DFT results

[LAK on r²SCAN geometries] amorphous In-Ga-Zn oxide (In:Ga:Zn = 10:1:1), In atom (with a share of the trapped electrons; neighbours O at 2.11, 2.14, 2.24, 2.29 and 2.31 Å; nearest metal In at 2.88 Å; 1.91 Å from the defect) at an O vacancy (charge 0; the missing O was bonded to 3 In; nearest metals In at 1.3 Å, In at 1.9 Å, In at 2.5 Å, In at 3.6 Å and In at 3.6 Å) (remark: such values missed their lab check, which had only other elements; a learned potential made the glass; includes a lasting rearrangement of the glass): ¹¹⁵In quadrupolar coupling constant C_Q = -204 MHz, quadrupole asymmetry parameter η = 0.70
[r²SCAN + defect scattering theory] cubic Zr3Al in Pm-3m, Cl substituting for Zr in an off-center position (remark: not checked against measurements): residual resistivity per atomic percent in the dilute limit = 39.7 μΩ cm per at.%
[DD-RSH-CAM] cubic CaF2 in Fm-3m, P_F: distance between P and its nearest neighbor F in the +6 charge state = 1.57 Å, off-center displacement of P (charge state +6) = 0.00 Å, distance between P and its nearest neighbor F in the +4 charge state = 1.59 Å, off-center displacement of P (charge state +4) = 1.94 Å, distance between P and its nearest neighbor F in the +2 charge state = 1.67 Å, off-center displacement of P (charge state +2) = 0.26 Å
[scalar-relativistic r²SCAN] yttrium–hafnium neutral-atom pair in isolation, lowest state found, V(r)/(Z_1Z_2e²/4πε_0r) (remark: not checked against measurements; lacks spin-orbit coupling, which matters here): screening function at an interatomic distance of 1.1 Å = 0.00379, screening function at an interatomic distance of 1.2 Å = 0.00265, screening function at an interatomic distance of 1.3 Å = 0.00186, screening function at an interatomic distance of 1.4 Å = 0.00130, screening function at an interatomic distance of 1.5 Å = 0.000887, screening function at an interatomic distance of 1.6 Å = 0.000592
[r²SCAN-D4/SMD//B3LYP-D4 with 12 explicit outer waters] reaction [In(H2O)6]³⁺ + C6H4N3⁻ ⇌ [In(C6H4N3)(H2O)5]²⁺ + H2O in aqueous solution, ligand, in any protonation state: benzotriazole (remark: the same calculation in ωB97M-V/SMD missed its lab check; the method's mean absolute error on like measurements is 1.9 log units): log K for binding at 25 °C = 4.0
[ωB97X-D3(BJ)] gaseous Ru(C2H4)(CO)⁻, doublet, anion of: carbonyl(ethylene)ruthenium: zero-point energy = 1.618 eV
[r²SCAN+rVV10] silicon-rich a-SiN:H ([H] = 13 at.%, cell composition Si52N56H16), reaction Si-N + NH3 → Si-NH2 + H-N of one molecule with one Si-N bond, at the transition state for one representative 1.75 Å Si–N bond, attacked Si coordinated by 4 N, leaving N by 3 Si at 118° and 127° to that bond (remark: the glass is a bond-switching model; the attacked bond doesn't fully break; a higher saddle may lie on the way): net Bader charge of the silicon atom under attack = 3.05 e, partial charge (Bader) on the leaving N = -2.12 e, AIM charge on the nitrogen atom from the reactant molecule = -1.46 e, q_Bader(transferred H) = 0.50 e
[RPBE ΔSCF on r²SCAN+rVV10 geometries] bare Ru(0001), surface Ru atom (bonded to 9 Ru, and to S of the adsorbate; level with the adsorbate-free surface's top heavy atom) beside reacted H2S (split into S (on Ru) and 2 × H (on Ru)), coverage 0.99 per nm² (remark: other products may be lower): Ru 3d5/2 binding energy (referenced to the Fermi level, calibrated to one measured line) = 279.76 eV, Ru 3d5/2 BE shift from the substrate signal = -0.23 eV
[HSE06-D3(BJ)//r²SCAN+rVV10] H-terminated Si(100)-(2×1), one H per surface dimer atom, reaction Si-H* + SiH3Cl → Si-SiH3* + HCl, 1.18 nm² supercell (remark: not checked against measurements): reaction energy to the adsorbed products, relative to the separated reactants = 0.28 eV, energy of the separated products relative to the separated reactants = 0.44 eV, desorption energy of the gaseous by-product = 0.16 eV
[DFT-r2SCAN] N dangling bond (backed by three Ga) with O in place of the N near the interface of Al2O3 on GaN(0001), depth 1.3 Å in the GaN, N-polar (000-1) face against Al2O3, interface 2 (remark: one site in one model; shallow levels aren't counted): charge state stable throughout the band gap of GaN = 0.00 e
[r²SCAN ΔSCF on HSE06 geometries] amorphous SiO2 on amorphous InGaZnO4 (model 2), added F atom (bonded to 2 Zn at 1.95 to 2.02 Å and 1 In at 2.36 Å; 1.0 Å into the amorphous InGaZnO4 from the interface) at an O vacancy with added 2 F (charge 0; 1.5 Å into the amorphous InGaZnO4 from the interface) in a stack (remark: atoms' shifts narrowly missed their lab check; one small model of the interface; includes a wider rearrangement of the stack): EB(F 1s) with respect to the VBM of a-InGaZnO4, calibrated with a single experimental peak = 683.72 eV
[rev-vdW-DF2] OCHNCHC(O)O_ads on copper (111): net charge of the adsorbed species by Bader analysis = -1.46 e, ΔΦ upon adsorption (1 adsorbate per 0.9 nm²) = 0.03 eV, largest harmonic frequency of the adsorbed species = 3038 cm⁻¹
[PBE0-D3(BJ)//ωB97X-D3(BJ)] dissociation of GeCl2Br2 into GeClBr2 and Cl in the gas phase (remark: not checked against measurements): BDE at 0 K = 3.62 eV
[r²SCAN+rVV10] NMe3 adsorbed on bare Co(0001), coverage 1.19 per nm², intact: net charge of the adsorbed species by Bader partitioning = 0.03 e, adsorbate-induced work-function shift, Δφ = -1.32 eV, absolute value of the Hirshfeld magnetic moment on the adsorbate = 0.07 μ_B
[rev-vdW-DF2//r²SCAN+rVV10] clean Si(001) 2×1, reaction SiH3CH3(g) → SiH2CH3* + H* (dissociative adsorption; SiH2CH3 goes to the Sb atom and H to the Si atom) at the two atoms of one dimer (bare Si and bare Sb), 2.36 nm² surface cell (remark: not checked against measurements): pre-reaction adsorption energy, negative when bound = -0.45 eV, E(product) − E(separated reactants) = -0.81 eV
[HSE06-D3(BJ)//r²SCAN+rVV10] methylated amorphous SiO2 as a model for SiOCH, with 2.8 Si–CH3 nm⁻² and 1.4 OH nm⁻², H2 adsorbed on a full inhibitor layer of methanesulfonic acid (bound by MeSO3H + OH* → CH3SO3* + H2O; 0.7 per nm²), 1.45 nm² supercell (remark: r2SCAN+rVV10 missed its lab check on layers' densities and losses; one patch of a glass that a learned potential made; the slab may have a lower form): molecular adsorption energy, E(surface + molecule) − E(surface) − E(molecule) = -0.11 eV